When rucklidgeite (PbBi2Te4) [R-3m] is calculated with r²SCAN + SOC (remark: The undoped crystal's own electrons and holes change the coefficient by 10 μV/K or more up to 10¹⁹ per cm³ at 300 K, up to 10²⁰ at 600 K and up to 10²⁰ at 900 K, and the second set's often at heavier doping and lower temperature too. Those values hang on the gap, and on giving electrons and holes the same relaxation time. r2SCAN usually makes a gap too narrow. HSE06 gives these bands a gap of 0.11 eV), the equilibrium electron-hole pair density of the undoped crystal at 300 K is 1.5e+18 cm^-3, the equilibrium electron-hole pair density of the undoped crystal at 600 K is 1.2e+19 cm^-3 and the equilibrium electron-hole pair density of the undoped crystal at 900 K is 3.4e+19 cm^-3.
We ran HSE06 + SOC on Ca₃Cu₂Zn₂P₄ [P3̄m1] and found that its equilibrium electron-hole pair density of the undoped crystal at 600 K is 1.4e+17 cm^-3 and its equilibrium electron-hole pair density of the undoped crystal at 900 K is 2.1e+18 cm^-3.